Simulation summary

Fe4Rh3Pd [P4/mmm] was studied in r2SCAN, where its volume equals 13.5 Å³/atom.
BaSrAuSb [F-43m] was studied in r²SCAN+rVV10, where its gap slope with pressure equals -23.8 meV/GPa, its computed gap slope with log volume equals 0.94 eV, its computed least direct gap slope with log volume equals 0.77 eV and its hydrostatic bulk modulus equals 39.5 GPa.
Within HSE06, Li$_2$BiPuO$_6$ [R-3] is found to have a computed least direct gap of 2.11 eV.
Within r2SCAN, PbCd(CO$_3$)$_2$ [R-3] is found to have a nearest neighbours (C–O) of 1.29 Å, a nearest neighbours (Cd–O) of 2.29 Å and a nearest neighbours (Pb–O) of 2.57 Å.